Crystal	Symmetry	Case	Functional	Remark	Result
interstitial metal atom, Be, in organosilicate low-k dielectric (SiCOH) with [CH3]/[Si] = 2/3	-	q = +2, midgap Fermi level, mean over the most stable site in each supercell	r2SCAN+rVV10 on r2SCAN geometries	not checked against measurements; the glass is a bond-switching model	insertion energy relative to bulk Be 1.51 eV; solution energy (atomic Be reference) -2.37 eV
bixbyite indium(III) oxide	Ia-3, No. 206	defect pair of an In-site vacancy and a substitutional Sn impurity at the In site, 6-fold O-coordinated In site (mean distance 2.18 Å) and 6-fold O-coordinated In site (mean distance 2.19 Å), total magnetic moment 1 μB for q = +1 and 0 μB for q = 0	HSE06 + one-dimensional multiphonon theory	one charge is never the lowest (negative U); a lower electronic state was found; the host also self-traps holes; from an extrapolated curve; such values missed their lab check badly, and real capture can be far faster	hole trapping cross-section at 300 K, direct multiphonon mechanism, trap charge 0 before capture 1.5e-15 cm²; hole trapping cross-section at 150 K, direct multiphonon mechanism, trap charge 0 before capture 1.3e-15 cm²; hole trapping cross-section at 450 K, direct multiphonon mechanism, trap charge 0 before capture 1.6e-15 cm²; direct multiphonon rate coefficient for hole capture at T = 300 K into the defect with initial charge q = 0 7.7e-09 cm³/s; activation energy of the hole capture cross section near 300 K for charge state 0 0.01 eV